{"formula": "PdAg3Au3In5", "sg": "P3m1", "xc": "vdW-DF2", "density of states within about 0.4 eV of the Fermi level [states/eV per atom]": 0.396}
{"formula": "Co₂RuFeY₄", "sg": "#6", "case": "(010) plane strained biaxially by -0.75%", "xc": "HSE", "theoretical band gap [eV]": 0.0}
{"formula": "C₂₂H₁₄N₂O₂S", "sg": "#15", "case": "(100) plane strained biaxially by +1.6%", "xc": "SCC-DFTB+LJ (tight binding)", "theoretical smallest direct gap [eV]": 2.431}
{"formula": "PbGeTeO₆", "sg": "#149", "xc": "HSE", "energy of formation [eV per atom]": -1.4}
{"formula": "Ca2RuRhO6", "sg": "C2/m", "xc": "PET-OMat-S (machine-learned potential)", "bulk modulus [GPa]": 153}
{"formula": "RhCu₂Br₆", "sg": "#148", "case": "same cell size and shape as Cu₂RhCl₆", "xc": "r2SCAN+D3(BJ)", "net moment [μB per atom]": 0.1}
{"formula": "LaNa2BiS4", "sg": "P-1", "case": "-3% uniaxial strain along [001], other dimensions held", "xc": "r²SCAN", "mean electron mass [electron masses]": 0.89}
{"formula": "PtNi₃Ba₂P₈", "sg": "#115", "xc": "SevenNet-l3i5 (machine-learned potential)", "lowest optical phonon at the zone centre (negative if imaginary) [cm⁻¹]": 30.26}